r2SCAN on r2SCAN+rVV10 geometries predicts that a surface Y atom (bonded to 5 O, and to Cl of the adsorbate; 1.5 Å below the adsorbate-free surface's top heavy atom) beside reacted MoO2Cl2 (split into ClMoO2 (on O and Y) and Cl (on Y)) on surface-hydroxylated bixbyite-structured Y2O3(111) bearing 3.1 bridge-bonded OH per nm² (0.52 nm⁻² coverage) (remark: other products may be lower) has a ground-state QTAIM charge of Y of 2.18 e and a Q_Bader of Y (final state, incl. core-hole charge) of 2.48 e.